Benchmark for CsCl-type LuCd (Pm-3m)

### Lattice constant a
| source | value | notes |
|---|---|---|
| DFT (PBEsol) | 3.612 Å | calculated |
| r2SCAN meta-GGA | 3.644 Å | calculated |
| measured | 3.64 Å | CsCl type, 298 K |